Computed values

Compound & Symmetry & Case & Method & Result \\
\hline
MoPtNi & Imm2 & - & PBEsol & length of lattice vector a 2.696 angstrom; b-axis length 3.755 angstrom; c-axis lattice parameter 7.982 angstrom; ρ 14.37 g/cc; mean nearest-neighbour distance 2.620 angstrom; shortest bond length from Pt to its first coordination sphere 2.613 angstrom \\
Sb4SeTe5 & Cm & at 4 GPa & r²SCAN+D3(BJ) & length of lattice vector a 14.83 angstrom; b-axis length 4.131 angstrom; c-axis lattice parameter 9.336 angstrom; ρ 7.014 g/cc; mean nearest-neighbour distance 2.811 angstrom; shortest bond length from Sb to its first coordination sphere 2.638 angstrom \\
Hf$_2$TiSe$_6$ (hafnium titanium selenide) & Immm & - & PBE & length of lattice vector a 4.850 angstrom; b-axis length 6.571 angstrom; c-axis lattice parameter 12.80 angstrom; ρ 7.152 g/cc; mean nearest-neighbour distance 2.738 angstrom \\
Ti$_2$ZrMoC$_4$ (titanium zirconium molybdenum carbide) & C2/m & -1.5% biaxial strain in the (001) plane & r²SCAN & length of lattice vector a 10.22 angstrom; b-axis length 3.088 angstrom; c-axis lattice parameter 5.477 angstrom; ρ 6.459 g/cc; mean nearest-neighbour distance 2.166 angstrom; shortest bond length from Ti to its first coordination sphere 2.148 angstrom \\